Simulation summary

PBEsol+D3 gives Al3PAsSb (space group P3m1) (at 8 GPa) an atomic volume of 21.8 A^3/atom.
SevenNet-0 (machine-learned potential) gives ZnSe (biaxial ε∥ = +1%, (111) plane) an E(ε) − E(0) of 1.616 meV atom⁻¹ and an average in-plane stress (tensile positive) of 1.082 GPa.